r2SCAN-D4/SMD//B3LYP-D4 with no outer waters gives the conversion of [TeO(OH)2(H2O)] to [Te(H3SiO4)(OH)3] in water with uptake of H4SiO4 and release of H2O (ligand, in any protonation state: silicate) (remark: not checked against measurements, and ωB97M-V/SMD's mean absolute error on binding constants is 9.3 log units) a log10 of the equilibrium constant at 25 °C of 0.9. RPBE predicts that Cr at the Mo/TaN coincidence phase boundary, (110) plane of Mo against the Ta-terminated (0001) plane of WC-type TaN (solute coverage 1 atom per 1.05 nm², 15:14 coincidence cell, 0.4° rotation, TaN strained 1.4% and -0.7%) (remark: not checked against measurements; an idealized interface, with no sites tried inside the TaN) has a segregation energy from a substitutional site in bulk Mo (negative if bound) (most stable site) of -0.02 eV. LDA + Kubo-Greenwood on PBEsol geometries gives Si randomly substituted for Co in Co2Si (Pnma) (12.0 defects per 100 total sites or 18% of Co sites, initial moments parallel, no phonons, isotropic average, spin-up and spin-down conductivities summed) (remark: may be somewhat high, as the method gives the perfect crystal a resistivity too; spin mixing could raise it; the host has few or slow carriers, so it may be off severalfold; any ferromagnetism of this host is weak, and may not be real; a cell changed shape, which a film might not allow) a residual resistivity of 198 μΩ cm and a residual resistivity per defect concentration of 17 μΩ cm per % of sites. DFT-PBEsol gives a single Zn adatom on α-quartz SiO2(0001) with 9.7 geminal silanols per nm² (remark: the same calculation in r2SCAN+rVV10 missed its lab check on metal adatoms; the adatom is only metastable, as it can react with the surface) an adsorption energy from the free atom (negative if bound) of -0.042 eV. r2SCAN + harmonic transition-state theory gives an O vacancy near the interface of amorphous Al2O3 on ZnO(11-20) (5.5 Å into the ZnO from interface 1, total charge 0, reaction: the O vacancy + H2 → 2 H on its cations) (remark: one path at one site in one model; only H's modes are counted; no tunnelling; not checked against measurements) a kinetic isotope effect on the forward rate, hydrogen over deuterium (at 125 °C) of 3.9, a kinetic isotope effect on the forward rate, hydrogen over deuterium (at 400 °C) of 2.5, a kinetic isotope effect on the reverse rate, hydrogen over deuterium (at 125 °C) of 2.2 and a kinetic isotope effect on the reverse rate, hydrogen over deuterium (at 400 °C) of 1.7. DD-PBE0 on HSE06 geometries gives the H_i–Li_Ga center in beta-Ga2O3 (C2/m) (charge 0, spin 1/2, on the Ga site with 4 O at a mean 1.84 Å, about C1 symmetry, nucleus: Ga with 6 O at 1.92 to 2.08 Å, 2.0 Å from the atom with the most spin) a net spin on the atom (in its Voronoi cell) of -0.006 electrons. DD-PBE0 on HSE06 geometries gives the V_O–F_O center in ZrSiO4 (I4_1/amd) (charge -2, spin 1/2, about Cs symmetry, nucleus: Si with 2 O at 1.73 Å and 1 Zr at 2.52 Å, 2.52 Å from the atom with the most spin) a net spin on the atom (in its Voronoi cell) of 0.176 electrons. hybrid DFT (HSE06) gives the Cd_Ge defect in diamond-cubic Ge (Fd-3m) (at the measured lattice, charge 0, spin 1, about C3v symmetry, nucleus: Ge with 4 Ge at 2.44 to 2.45 Å, 3.93 Å from the atom with the most spin, mean of 3 alike) (remark: probably depends on the cell's size; sensitive to the k-mesh) a net spin on the atom (in its Voronoi cell) of 0.023 electrons, a net s spin on the atom (in its PAW sphere) of 0.001 electrons, a net p spin on the atom (in its PAW sphere) of 0.014 electrons and a net d spin on the atom (in its PAW sphere) of 0.001 electrons. PBEsol on HSE06 geometries gives the Y_Zr–Al_Zr center in monoclinic ZrO2 (charge -1, spin 1/2, about C1 symmetry, nucleus: Zr with 7 O at 2.03 to 2.33 Å, 3.72 Å from the atom with the most spin) (remark: this charge is never the stable one; the isotropic part is numerically unsure by about 3 MHz; the isotropic part lacks core polarization) an isotropic ⁹¹Zr hyperfine coupling a of 2.24 MHz. dielectric-dependent r2SCAN hybrid on r2SCAN geometries gives Na_Zn at a c-type screw threading dislocation in ZnO (P6_3mc) (b = [0001], line direction [0001], lowest-energy core found, one defect every 10.4 Å along the line) (remark: the same calculation in r2SCAN missed its lab check in Si) a binding energy to the dislocation (positive if they attract, charge -1) of 1.49 eV. r2SCAN ΔSCF gives an In atom (with a share of the trapped electrons; neighbours O at 2.14, 2.18, 2.25 and 2.31 Å; nearest metal Ga at 2.71 Å; 1.82 Å from the defect) at an O vacancy (charge 0; the missing O was bonded to 1 In and 2 Ga; nearest metals Ga at 1.7 Å, In at 1.8 Å, Ga at 2.4 Å, Ga at 3.4 Å and Ga at 3.4 Å) in amorphous In-Ga oxide (In:Ga = 1:2) (remark: not checked against measurements; a learned potential made the glass; it may ionize in a larger cell) a core-level In 3d binding-energy shift (relative to its element's mean in the defect-free film) of -1.12 eV. PBEsol on r2SCAN geometries predicts that vacancy-mediated migration of Sb in Ni2Si (Pnma) (Sb_Ni + V_Ni start, lowest-energy pair with Sb on the Si site, axes b < a < c) (remark: the same calculation in r2SCAN missed its lab check; an upper bound) has an activation energy of diffusion at a fixed vacancy concentration of 0.93 eV. DD-RSH-CAM predicts that the Sr_Zn defect in zinc-blende ZnS has a distance from the Sr atom to its nearest neighbour, S (charge +1) of 2.73 Å, a displacement of the Sr atom from the lattice site (charge +1) of 0.88 Å, a distance from the Sr atom to its nearest neighbour, S (charge 0) of 2.67 Å and a displacement of the Sr atom from the lattice site (charge 0) of 0.13 Å. r2SCAN+rVV10 gives a Zr adatom on bare InP(110) a distance to the nearest P atom (at the easiest hop's saddle) of 2.25 Å, a height above the clean surface's outermost atom (at the easiest hop's saddle) of 1.40 Å, a Bader charge (at the easiest hop's saddle) of 1.24 e and a magnitude of its Hirshfeld spin moment (at the easiest hop's saddle) of 0.00 μB. DFT (r2SCAN) gives the Hf_Al defect in theta-Al2O3 (Al site surrounded by 6 O atoms averaging 1.93 Å away, m_tot(q = 0) = 1 μB, m_tot(q = -1) = 0 μB) (remark: such values missed their lab check) a relaxation energy (charge 0, from the geometry of charge -1) of 1.66 eV, a Huang Rhys factor (charge 0, from the geometry of charge -1) of 38, an effective phonon energy (charge 0, along the 0/-1 configuration coordinate) of 37 meV, a relaxation energy (charge -1, from the geometry of charge 0) of 1.42 eV, a Huang Rhys factor (charge -1, from the geometry of charge 0) of 26 and an effective phonon energy (charge -1, along the 0/-1 configuration coordinate) of 47 meV. TASK on r2SCAN geometries predicts that BP (space group F-43m) doped with Ge to 1.3×10²¹ cm⁻³ (3.12% substitution of B) (periodically repeated neutral dopants, lattice constants fixed at the undoped r2SCAN values, no SOC) (remark: not checked against measurements) has a dopant scattering potential for electrons (rms matrix element times cell volume, between states 0.69 Å⁻¹ apart and 0.04 eV from the band edge) of 10 eV Å³. detailed balance with unit sticking on r2SCAN+rVV10//rev-vdW-DF2 gives the Si-terminated MoSi2(10-11) slab (hexagonal bulk structure) with Mo(PF3)6 adsorbed (remark: the same calculation in rev-vdW-DF2 missed its lab check on binding energies) a log10 of the desorption rate constant in s⁻¹ (200 °C) of 11.9, a log10 of the desorption rate constant in s⁻¹ (300 °C) of 12.8 and a log10 of the desorption rate constant in s⁻¹ (400 °C) of 13.5. r2SCAN+rVV10 gives a surface Si atom (bonded to H and 3 N; 0.3 Å below the adsorbate-free surface's top heavy atom) beside intact adsorbed SiHMe3 on clean β-Si3N4(0001) surface (surface coverage 0.67 nm⁻²) (remark: the surface is metastable, as it has a lower form; at best metastable, as a reacted form is lower) a bond length Si-H of 1.60 Å, a shortest bond length Si-N of 1.62 Å and a longest bond length Si-N of 1.79 Å. r2SCAN+rVV10 gives a single V adatom on TiN(111), with a full layer of O in the places of the next N (remark: functionals disagree on its spin; an idealized termination) a distance to the nearest O atom (at its lowest site) of 1.96 Å, a height above the clean surface's outermost atom (at its lowest site) of 1.17 Å, a Bader charge (at its lowest site) of 1.44 e and a magnitude of its Hirshfeld spin moment (at its lowest site) of 2.56 μB. RPBE//rev-vdW-DF2 predicts that loss of one Cl atom from adsorbed AlCl3 to the surface, forming AlCl2* and Cl*, on Al-terminated Ni2Al3(10-11) (remark: this method puts whole depositions too far uphill) has a reaction energy (each species adsorbed separately) of -0.02 eV. HSE06+D3(BJ) gives the H interstitial near the amorphous Al2O3/monolayer WSe2 interface (depth 0.4 Å in 1L-WSe2 (from interface 2), 1 O neighbours at q = +1, 2 Al neighbours at q = -1) (remark: one site in one model; one charge is only metastable; its depth differs with its charge; this method missed its lab check) a transition level above valence band of monolayer WSe2 (+1/0) of 2.54 eV, a transition level below conduction band of monolayer WSe2 (+1/0) of -0.79 eV, a transition level above valence band of amorphous Al2O3 (+1/0) of 4.74 eV and a transition level below conduction band of amorphous Al2O3 (+1/0) of 0.70 eV. DFT-PBEsol gives Li/Y co-substituted ZnO in the layered hexagonal phase, kept flat, with cation-site fractions of 4.17% and 4.17%, respectively (zero stress, one Zn44Li2Y2O48 special quasirandom structure (SQS)) (remark: not checked against measurements) a lattice constant a of 3.428 Å and a lattice constant c of 4.505 Å. RPBE//r2SCAN+rVV10 predicts that the reaction Si-H* + VO(OiPr)3 → Si-VO(OiPr)2* + iPrOH (ligand exchange on a hydrogen-ended surface) on H-terminated Si(100)-(2×1) with one H per dimer atom (slab model with a 1.18 nm² lateral cell) (remark: not checked against measurements; crowded by its periodic images) has an activation barrier (from the adsorbed state) of 1.61 eV, a transition-state energy (relative to the separated reactants) of 2.01 eV, a reverse barrier (from the adsorbed products) of -0.03 eV and an overall barrier (largest rise from any state to a later one, desorption included) of 2.04 eV. RPBE on rescaled r2SCAN geometries gives interstitial C in Ta4N3 (I4/mmm) (under 1 bar each of CH4 and H2, if no compound forms) (remark: not checked against measurements; beyond the dilute limit, so only a formal value) a log10 of the solubility in C atoms per host atom (400 °C) of -0.9 and a log10 of the solubility in C atoms per host atom (800 °C) of 1.3.